First-principles data

Q: What does PBE give for Ge2InGa3S8 in No. 21?
A: The density of states within about 0.4 eV of the Fermi level is 0.224 states/eV per atom.

Q: What does PBEsol give for TaMn2 in P63/mmc (-3% biaxial strain in the (10-10) plane, other dimensions held) (remark: doubtful)?
A: The net moment is 0.00 μB per atom.

Task: estimate the MACE-MPA-0 (machine-learned potential) result for HfTi4N5 in No. 71.
Answer: volume 10.1 Å³ per atom

Task: estimate the PBEsol result for CsBi2 in Fd-3m (remark: doubtful: the k-mesh, or the interpolation on it, may be too coarse).
Answer: density of states within about 0.2 eV of the Fermi level 0.709 states/eV per atom